Calculated properties

| formula | symmetry | system | theory | result | lab value |
|---|---|---|---|---|---|
| trigonal Pt3TiS6Se2 | P3m1 | (0001) plane strained biaxially by +1.2% | PBE+D3(BJ) | lattice strain Δd/d0 of the (0001) planes -1.626 % | - |
| rhombohedral Ta2LiKO6 | R32 | at 8 GPa | DFT (PBEsol) | cell length a 5.377 Å; unit-cell parameter c 13.58 Å; density ρ 7.383 g cm⁻³; average nearest-neighbor distance ⟨dNN⟩ 2.030 Å; minimum first-shell distance around Ta 1.948 Å; longest Ta–neighbour distance in the first coordination sphere 1.985 Å | - |
| FeCoPtNi | Pmm2 | +1.6% uniaxial strain along [010] | vdW-DF-C09 | D(E) averaged from about 0.2 eV below to about 0.2 eV above EF 1.032 states/eV per atom; mean carrier speed at the Fermi energy 2.755 10⁵ m/s; spin polarization near the Fermi level -60.63 %; maximum atom-resolved spin moment 2.723 μ_B | - |
| rhombohedral W2ZnMgO6 | R3 | - | BLYP | V/N 11.4 Å³ per atom | - |
| cubic InAl3P4 | P-43m | -0.5% strain applied along the [001] axis | DFT (PBEsol) | V/N 21.6 Å³ per atom | - |
| HfZr2In | Fm-3m | - | DFT (PBE) | D(E) averaged from about 0.2 eV below to about 0.2 eV above EF 1.458 states/eV per atom; mean carrier speed at the Fermi energy 2.278 10⁵ m/s | - |
| tetragonal ReW2Nb | P4mm | - | DFT (PBEsol) | V/N 15.8 Å³ per atom | - |
| CoBr2 | - | 2D form, εxx = +2.4%, other strain components zero, x ∥ shortest lattice vector | optB88-vdW | valence band maximum below the vacuum level 6.01 eV | - |
| cubic AlInO3 | Pm-3m | - | DFT (r2SCAN) | D(E) averaged from about 0.2 eV below to about 0.2 eV above EF 0.162 states/eV per atom; Voigt–Reuss–Hill shear modulus 103.2 GPa; aggregate Young's modulus Y (VRH) 265.2 GPa; elastic constant C11 324.9 GPa; elastic constant C12 146.0 GPa; elastic constant C44 113.5 GPa | - |
| tetragonal ZnMg5O6 | P4/mmm | - | DFT (r2SCAN) | Voigt–Reuss–Hill shear modulus 123.1 GPa; aggregate Young's modulus Y (VRH) 297.9 GPa; elastic constant C11 348.8 GPa; elastic constant C12 57.10 GPa; elastic constant C13 106.3 GPa | - |
| WS2 | P63/mmc | +1% biaxial strain in the (0001) plane, other dimensions held | GW (G₀W₀@LDA) | computed band-gap energy 1.38 eV | unstrained WS2 (2H, P63/mmc): band gap 1.3 eV (indirect) |
| SnGeSi4 | P3m1 | -1.5% uniaxial strain along [1-100] | DFT (PBE) | lowest zone-centre optic mode frequency (negative when imaginary) 59.25 cm⁻¹ | - |